{"formula": "a-SiO2 with an OH site density of 4.1 sites/nm²", "case": "reaction O-H* + RuCpEt(CO)2 → O-Ru(C5H5)(CO)2* + C2H6 (RuCpEt(CO)2 = dicarbonyl(cyclopentadienyl)(ethyl)ruthenium), 1.45 nm² cell, gas at 10 Pa", "xc": "transition-state theory on rev-vdW-DF2//r²SCAN+rVV10", "remark": "this method missed its lab check on sticking probabilities; an approximate top, which may be no true saddle; one patch of a glass that a learned potential made; the slab has a lower form", "Ea(from adsorbed state, 250 °C) in the Arrhenius rate law [eV]": 0.98, "log10[k(250 °C)/s⁻¹] for the adsorbed precursor state reacting": 4.7, "log10 of the back-reaction rate constant in s⁻¹ at 250 °C": -1.6, "log10 of the probability of reaction per gas-surface collision at 250 °C": -6.4}
{"formula": "gas-phase dissociative electron attachment e⁻ + MoO2(acac) → MoO2⁻ + acac", "case": "acac: acetylacetonato", "xc": "PBE0-D3(BJ)//ωB97X-D3(BJ)", "remark": "not checked against measurements", "thermodynamic energy threshold E_thr at 0 K [eV]": 3.11}
{"formula": "the gas-phase dissociation ZrCp2Me2 → ZrCp2Me + CH3", "xc": "PBE0-D3(BJ)//ωB97X-D3(BJ)", "remark": "not checked against measurements", "bond dissociation energy at 0 K [eV]": 2.52}
{"formula": "pristine Cu(111)", "case": "reaction [C2H3O2]* + HfI4 → I* + [C2H3O2]HfI3* at a full inhibitor layer of acetic acid (bound by AcOH → C2H3O2* + ½ H2; 6.7 per nm²), 1.48 nm² cell", "xc": "rev-vdW-DF2//r²SCAN+rVV10", "remark": "not checked against measurements; the top may be a constrained point on the way into the layer", "ΔE‡ relative to the separated reactants [eV]": -0.03, "activation energy from the adsorbed state [eV]": 0.34}
{"formula": "SiHCl* → SiCl* + H* on the Si-terminated Mo5Si3(110) surface", "xc": "optB88-vdW//rev-vdW-DF2", "remark": "not checked against measurements", "energy of reaction with all species adsorbed separately [eV]": -0.17}
{"formula": "[VOF2(OH)(H2O)2] species in an aqueous medium", "case": "distorted octahedral, singlet", "xc": "ωB97M-V/SMD//B3LYP-D4 with no outer waters", "V IAO atomic charge [e]": 1.55, "average IAO charge per F ligand [e]": -0.55, "mean q_IAO per H₂O ligand [e]": 0.13, "q_IAO(OH ligand) [e]": -0.30, "IAO-derived charge on the oxo (=O) ligand [e]": -0.41, "IAO charge on the most positive H [e]": 0.437}
{"formula": "a free-standing (101) film of 6 cation layers cut from polar orthorhombic (Pca21) Hf0.5Zr0.5O2", "case": "polar axis c, Hf and Zr in alternate planes, bare", "xc": "r²SCAN+rVV10", "remark": "not checked against measurements", "mean cation–O bond length for 2-coordinate O on the negatively polarized surface [Å]": 1.99, "average net Bader charge of O with 2 cation neighbors at the P− surface [e]": -1.23, "mean cation–O bond length for 3-coordinate O on the negatively polarized surface [Å]": 2.13, "average net Bader charge of O with 3 cation neighbors at the P− surface [e]": -1.31}
{"formula": "amorphous mixed oxide of indium, gallium and zinc in the atomic proportions 3:1:2", "case": "O atom (bonded to 2 In and 1 Ga at 1.87 to 2.17 Å), defect-free, quenched sample 4", "xc": "r2SCAN", "remark": "such values missed their lab check; a learned potential made the glass", "oxygen-17 quadrupolar coupling C_Q [MHz]": 5.52, "quadrupolar asymmetry parameter ηQ": 0.39}
{"formula": "hydroxylated α-Al2O3(0001), with 15.3 bridging OH per nm²", "case": "band of the O-H stretch of hydrogen-bonded OH bonded to two Al (one mode per cell) at the reacting site after the step O-H* + O-HfCl3* → (O)2HfCl2* + HCl (earlier: HfCl4 binds at O-H and loses Cl as HCl), 1.4 nm² cell", "xc": "PBEsol", "remark": "not checked against measurements; the product may have lower forms", "integrated IR absorption intensity per cell, polarised along the surface normal [km/mol]": 0.3}
{"formula": "Ru(OH)2(g) dissociating to Ru(OH)(g) and OH(g)", "xc": "CCSD(T)//ωB97X-D3(BJ)", "remark": "not checked against measurements", "bond dissociation energy at 0 K [eV]": 4.14}
{"formula": "reaction Al(N(CH3)2)(C2H5)2* → Al(N(CH3)2)(C2H5)* + C2H5* on Al-terminated Al3Ti(110)", "xc": "harmonic transition-state theory on RPBE//rev-vdW-DF2", "remark": "the saddle is mainly another motion than the bond's breaking", "base-10 logarithm of the forward reaction rate constant in s⁻¹ at 200 °C": 9.3, "base-10 logarithm of the forward reaction rate constant in s⁻¹ at 300 °C": 9.7, "base-10 logarithm of the forward reaction rate constant in s⁻¹ at 400 °C": 10.0, "log10 of the site-normalized backward rate constant in s⁻¹ at unit coverages, 300 °C": 5.9, "log10 of the reaction probability per incident gas molecule at 300 °C": -6.2}
{"formula": "added Pd atom in a-W2N", "case": "relaxed from the largest voids, mean over sites", "xc": "r2SCAN", "remark": "this method missed its lab check; a learned potential made the glass; single hops understate the barrier to diffusion", "energy barrier of the most facile single hop [eV]": 1.76, "E_sol(TS) of the lowest-barrier hop, ref. bulk Pd [eV]": 2.13}